{"compound": "ordered VS0.5Te1.5", "space_group": "P-3m1, No. 164", "method": "DFT (r2SCAN)", "magnetic moment per atom [μB/atom]": 0.33}